First-principles data

r2SCAN+rVV10 run on Ru adatom on pseudomorphic 2 ML Cu/W(110) (remark: this method missed its lab check on metal adatoms; a lower site may have been missed; functionals disagree on its spin; the added element's arrangement is assumed; one such structure, met by chance) finished: adsorption energy from the free atom, once it has entered or rearranged the surface = -6.562 eV
r2SCAN+rVV10 run on single Co adatom on Al(111) with 0.25 ML Cu substituted into the top layer (remark: this method missed its lab check on metal adatoms; a lower site may have been missed; functionals disagree on its spin; the added element's arrangement is assumed; one such structure, met by chance) finished: adsorption energy from the free atom, once it has entered or rearranged the surface = -4.938 eV
r2SCAN+rVV10 run on single Hf atom adsorbed on Ru(0001) with a monolayer of H in the fcc hollow sites (remark: this method missed its lab check on metal adatoms; one such structure, met by chance) finished: adsorption energy from the free atom, once it has entered or rearranged the surface = -6.414 eV
r2SCAN+rVV10 run on one Y adatom on adsorbate-free anatase TiO2(101) (remark: this method missed its lab check on metal adatoms; a lower site may have been missed; one such structure, met by chance) finished: adsorption energy from the free atom, once it has entered or rearranged the surface = -6.277 eV
r2SCAN+rVV10 run on single magnesium adatom on the chlorine-terminated (111) surface of silicon (one chlorine atom per top-layer atom) (remark: this method missed its lab check on metal adatoms; one such structure, met by chance) finished: adsorption energy from the free atom, once it has entered or rearranged the surface = -2.614 eV
r2SCAN+rVV10 run on single Cu adatom on Ta(110) with 0.25 ML Zn substituted into the top layer (remark: this method missed its lab check on metal adatoms; the added element's arrangement is assumed; one such structure, met by chance) finished: adsorption energy from the free atom, once it has entered or rearranged the surface = -4.064 eV